Computed values

PdNiSn4 (space group P4/mmm), uniaxial strain ∥ [001]: +2.25%
functional: LDA
N(E) within ~0.2 eV of E_F: 0.429 states/eV per atom

PbGe7SeTe7 (space group Cm), uniaxial strain ∥ [100]: -3%
functional: PBEsol
calculated lowest direct bandgap: 0.495 eV